Computed values

According to r²SCAN, Hf4N [Cmce] has a K_0 of 141 GPa.
According to r²SCAN, Ba2CaOsO6 [Fm-3m] has a K_0 of 125 GPa.